r²SCAN, from the Fermi surface run on Zr3NbC4 (R-3m) finished: ⟨ħω_p⟩ = 4.09 eV
r²SCAN, from the Fermi surface run on Mg1 Ni4 Ti3 (R-3m, no. 166) finished: ⟨ħω_p⟩ = 2.92 eV